First-principles data

We ran OFR2 on ZnV3Nb2 (Amm2) (remark: doubtful: it includes the strain energy of another functional's geometry) and found that its formation energy referenced to the Cmmm phases of V5Zn and Nb5Zn is 44.04 meV per atom.